Computed values

Within rev-vdW-DF2, ScB2N3 [P63/mmc, #194] is found to have a volume per atom of 8 Å^3/atom.
Heusler Co2FeGe [Fm-3m, #225] was studied in r²SCAN, where its mean Fermi velocity ⟨vF⟩ equals 9.859 10⁵ m/s and its largest single-site spin moment (m_max) equals 3.099 μB.
AlCu [P-6m2] (+2.4% biaxial strain in the (0001) plane) was studied in vdW-DF2, where its lowest optical phonon frequency at Γ (imaginary shown as negative) equals 147.1 cm⁻¹.
Within HSE06@PBE, Ba2CdB6O12 [R-3, #148] (under +4.5% shear between [1-100] and [0001]) is found to have a calculated lowest direct bandgap of 6.373 eV.